Calculated properties

According to HSE, a vacancy of Ge next to interstitial H in diamond-cubic Ge [Fd-3m] (at the measured lattice, charge -2, spin 1/2, about Cs symmetry, nucleus: Ge with 4 Ge at 2.45 to 2.49 Å, 4.31 Å from the atom with the most spin, mean of 2 alike) (remark: probably depends on the cell's size; sensitive to the k-mesh; the isotropic part lacks core polarization) has a ⁷³Ge Fermi contact hyperfine interaction of -9.30 MHz and a ⁷³Ge anisotropic hf coupling A_aniso (A∥ = A_iso + 2A_aniso) of -2.17 MHz.

At the DD-PBE0 on HSE06 geometries level, ruthenium incorporated on the germanium sublattice in rutile germanium(IV) oxide [P4_2/mnm, #136] (charge 0, spin 1, about D2h symmetry, nucleus: Ge with 6 O at 1.86 to 1.91 Å, 3.46 Å from the atom with the most spin, mean of 4 alike) (remark: the isotropic part lacks core polarization) shows a ⁷³Ge Fermi contact hyperfine interaction of -1.19 MHz and a ⁷³Ge anisotropic hf coupling A_aniso (A∥ = A_iso + 2A_aniso) of -0.16 MHz.